DFT results

Within DFT-r2SCAN, ZrO2 (space group P42/nmc) (at 6 GPa) is found to have a computed bandgap energy of 4.6 eV. In experiments on ZrO2 (tetragonal, P42/nmc) at ambient pressure, the band gap is 5.8 eV.